With PBE+D3(BJ), we obtain for PtSSe (space group No. 12) a unit-cell parameter a of 11.53 Å, a unit-cell parameter b of 3.667 Å, a unit cell dimension c of 6.345 Å, a mass density of 9.011 g/cm3, a mean NN distance of 2.434 Å and a conventional unit-cell parameter β of 122.8 degrees. Calculations on FeNbSe$_4$ (space group No. 187) (-2.4% equibiaxial strain in (0001)) with rev-vdW-DF2 yield a unit-cell parameter a of 3.310 Å, a unit cell dimension c of 12.40 Å, a mass density of 6.556 g/cm3, a mean NN distance of 2.495 Å, a shortest bond length from Fe to its first coordination sphere of 2.409 Å and a longest Fe bond length in the first coordination shell of 2.409 Å. Calculations on Li$_2$IrIn (space group No. 216) (5 GPa) with r²SCAN yield a unit-cell parameter a of 6.162 Å, a mass density of 9.111 g/cm3, a mean NN distance of 2.668 Å and an average nearest-neighbor distance at the 8-coordinate Ir site of 2.668 Å. Calculations on Rb2FCl (space group Pma2) (-0.5% uniaxial strain along [100]) with PBE yield a unit-cell parameter a of 6.269 Å, a unit-cell parameter b of 6.452 Å, a unit cell dimension c of 6.520 Å, a mass density of 2.838 g/cm3, a mean NN distance of 2.852 Å and a shortest bond length from Cl to its first coordination sphere of 3.152 Å. Calculations on La$_2$ScAlO$_6$ (space group No. 123) (5 GPa) with PBEsol yield a unit-cell parameter a of 5.437 Å, a unit cell dimension c of 3.908 Å, a mass density of 6.407 g/cm3, a mean NN distance of 2.048 Å, a shortest bond length from Al to its first coordination sphere of 1.835 Å and a longest Al bond length in the first coordination shell of 1.954 Å. Calculations on TiPt$_2$NiSi$_4$ (space group No. 6) with PBEsol yield a unit-cell parameter a of 5.465 Å, a unit-cell parameter b of 3.479 Å, a unit cell dimension c of 6.040 Å, a mass density of 8.807 g/cm3, a mean NN distance of 2.397 Å and a conventional unit-cell parameter β of 90.06 degrees. With PBEsol, we obtain for MgZnO$_2$ (space group No. 156) (-1.5% equibiaxial strain in (0001)) a unit-cell parameter a of 3.182 Å, a unit cell dimension c of 15.95 Å, a mass density of 4.333 g/cm3, a mean NN distance of 1.961 Å, a shortest bond length from Zn to its first coordination sphere of 1.963 Å and a longest Zn bond length in the first coordination shell of 1.971 Å. With PBE, we obtain for Cu2GaAlTe4 (space group I-4) a unit-cell parameter a of 6.093 Å, a unit cell dimension c of 12.13 Å, a mass density of 5.414 g/cm3 and a mean NN distance of 2.616 Å.